Q: What does SevenNet-0 (machine-learned potential) give for β-AlGaO3 (space group C2/m)?
A: The formation energy per atom is -2.47 eV atom⁻¹.

Q: What does PET-MAD-S 1.6 (machine-learned potential) give for TiTa (space group Pmm2)?
A: The formation energy per atom is 0.06 eV atom⁻¹.

Q: What does DFT-PBE give for HfZrNb2S8 (space group P2/m)?
A: The formation energy per atom is -0.90 eV atom⁻¹.

Task: estimate the PBE+D3(BJ) result for In8Se7S (space group P3m1).
Answer: formation energy per atom -0.48 eV atom⁻¹

Q: What does PW91 give for HfZrSi2O8 (space group I-4m2) (remark: doubtful: it includes the strain energy of another functional's geometry)?
A: The formation energy per atom is -3.16 eV atom⁻¹.

Task: estimate the DFT (LDA) result for TaNbCN (space group R-3m) (R-3m chemical order, 38% hetero-pairs) (remark: doubtful: it includes the strain energy of another functional's geometry).
Answer: formation energy per atom -1.18 eV atom⁻¹

Q: What does MACE-MPA-0+D3(BJ) (machine-learned potential) give for Zr3TiO8 (space group Amm2)?
A: The formation energy per atom is -3.42 eV atom⁻¹.

Q: What does DFT-PBEsol give for ZnTiMoO6 (space group Cm) (remark: doubtful: it includes the strain energy of another functional's geometry)?
A: The formation energy per atom is -2.18 eV atom⁻¹.

Q: What does PET-OMAD-S (machine-learned potential) give for AlGa3Bi4 (space group P-43m)?
A: The formation energy per atom is 0.07 eV atom⁻¹.

Task: estimate the DFT-PBEsol result for K3NbO8 (space group I-42m).
Answer: formation energy per atom -1.46 eV atom⁻¹

Task: estimate the PET-OMat-S (machine-learned potential) result for a sheet of NbMoS2Se2.
Answer: formation energy per atom -0.86 eV atom⁻¹

Q: What does DFT-PBEsol give for Al5PAsSb3 (space group R3m)?
A: The formation energy per atom is -0.21 eV atom⁻¹.

Task: estimate the SevenNet-0+D3(BJ) (machine-learned potential) result for Cd2Zr2P3Cl3 (space group C2/m).
Answer: formation energy per atom -0.84 eV atom⁻¹

Q: What does PBEsol+D3(BJ) give for InGa2P3 (space group P6_3mc) (remark: doubtful: it includes the strain energy of another functional's geometry)?
A: The formation energy per atom is -0.24 eV atom⁻¹.

Q: What does AM05 give for KHgAs (space group P6_3mc)?
A: The formation energy per atom is -0.38 eV atom⁻¹.

Q: What does rVV10 give for TaSnSe4 (space group P-6m2)?
A: The formation energy per atom is -0.35 eV atom⁻¹.

Q: What does DFT-PBEsol give for Mn3Co3GaPb (space group P4mm)?
A: The formation energy per atom is 0.20 eV atom⁻¹.

Task: estimate the DFT-PBEsol result for Ti2TaMoAl12 (space group P4/mmm).
Answer: formation energy per atom -0.36 eV atom⁻¹

Q: What does MACE-MPA-0 (machine-learned potential) give for ZnSnO2 (space group I4mm)?
A: The formation energy per atom is -1.42 eV atom⁻¹.

Task: estimate the DFT-PBE result for Ga3PBiSb (space group P3m1) (remark: doubtful: it includes the strain energy of another functional's geometry).
Answer: formation energy per atom -0.10 eV atom⁻¹

Task: estimate the vdW-DF-cx result for In3Cu5O4 (space group P2) (remark: doubtful: it includes the strain energy of another functional's geometry).
Answer: formation energy per atom -0.45 eV atom⁻¹

Task: estimate the DFT-r2SCAN result for Sn4C3Ge (space group Amm2).
Answer: formation energy per atom 0.77 eV atom⁻¹

Q: What does DFT-PBEsol give for CdZnSSe (space group R3m)?
A: The formation energy per atom is -0.65 eV atom⁻¹.

Task: estimate the DFT-PBE result for RhNiCu (space group I4mm).
Answer: formation energy per atom 0.07 eV atom⁻¹